Calculated properties

compound, space group, functional, calculated direct band gap [eV], calculated E_gap with SO coupling [eV]
Ra₂AcTaO₆, C2/m, r²SCAN, 4.13, 3.96